Sc6Bi2SbSe3 (space group C2/m, No. 12) by LDA -> density of states within about 0.4 eV of the Fermi level 0.519 states/eV per atom
Ni6IrPt (space group P4/mmm) by PBEsol -> net magnetic moment 0.43 μB per atom
C10H8Br2I2N2Pd (space group P-1, No. 2) by HSE06 -> calculated band gap 2.92 eV
OsReO6, 2D slab, ε_biax = +1.6% in plane by r2SCAN+rVV10 (remark: doubtful) -> work function 6.15 eV
Al5P2Bi3 (space group Imm2, No. 44), at the lattice parameters of Al5P2Sb3 by TASK -> calculated smallest direct gap 0.535 eV
tetragonal Nb5Ge3, 15 GPa by PBEsol -> density of states within about 0.4 eV of the Fermi level 0.422 states/eV per atom
Cr2HfVN4 (space group R3m, No. 160) by PBEsol -> net magnetic moment 0.55 μB per atom
scheelite SrWO4 (space group I41/a, No. 88), -3% uniaxial strain parallel to [110] by HSE06 -> volume 14.7 Å³ per atom
Cu2ZnZrS4 (space group Pmn21, No. 31) by r2SCAN (remark: doubtful) -> mean electron effective mass 1.26 electron masses
Ba2ScNbO6 (space group Amm2, No. 38), (010)-plane biaxial strain: -4.5% by WC -> mean electron effective mass 0.82 electron masses
cubic CsPbCl3 (space group Pm-3m, No. 221), (001)-plane biaxial strain: -0.5% by GLLB-SC -> calculated smallest direct gap 3.448 eV
Li2C2N2SeS (space group P1), P1 order with 56% unlike pairs by SevenNet-0 (machine-learned potential) -> energy relative to the Pm order 0.130 meV/atom
ScInSe2 (space group P-3m1, No. 164) by SG4 -> elastic constant C44 18.55 GPa, Poisson's ratio (Hill average) 0.293, longitudinal speed of sound in a polycrystal 3.748 km/s, transverse speed of sound in a polycrystal 2.026 km/s, elastic Debye temperature 232.2 K
FeRu7 (space group Fm-3m, No. 225) by MACE-MPA-0 (machine-learned potential) -> longitudinal speed of sound in a polycrystal 6.702 km/s, transverse speed of sound in a polycrystal 3.912 km/s, elastic Debye temperature 539.3 K
Co2Ge3 (space group C2/c, No. 15) by r2SCAN -> volume 14.6 Å³ per atom
Pt3Si (space group C2/m), -1.5% biaxial strain in the (001) plane by HSEsol -> calculated band gap 0.00 eV
ScPtNS (space group P4/mmm) by r2SCAN -> refractive index at 589 nm 1.613, refractive index at 193 nm 1.797, extinction coefficient at 193 nm 1.528
LaY2Co4Ga2 (space group C2/m, No. 12), uniaxial strain ∥ [001]: +2.25%, transverse dimensions constant by PBEsol -> net magnetic moment 0.08 μB per atom
Zn5In2Se8 (space group I-4m2, No. 119) by SevenNet-0 (machine-learned potential) -> elastic constant C44 23.92 GPa, Poisson's ratio (Hill average) 0.309, longitudinal speed of sound in a polycrystal 3.533 km/s, transverse speed of sound in a polycrystal 1.858 km/s, elastic Debye temperature 208.9 K
Hf3Ti2Se9Te (space group P3m1), -4.5% uniaxial strain along [11-20], other dimensions held by HSE06+D3(BJ) -> calculated band gap 0.00 eV
TiZrCN (space group R3m, No. 160), uniaxial strain ∥ [1-100]: -2.4%, transverse dimensions constant by v2-sregTM -> density of states within about 0.2 eV of the Fermi level 0.297 states/eV per atom, mean Fermi velocity 6.688 10⁵ m/s
Al4ZrTi2O12 (space group R-3), -1.5% uniaxial strain along [11-20] by r2SCAN (remark: doubtful) -> hole mass (harmonic mean over directions) 1.955 m_e
RhSn2 (space group Cmce, No. 64) by r2SCAN -> longest distance from Rh to its first shell of neighbours 2.908 Å
V2CrIr2CuGa2 (space group P-4m2, No. 115) by r2SCAN -> density of states within about 0.2 eV of the Fermi level 0.418 states/eV per atom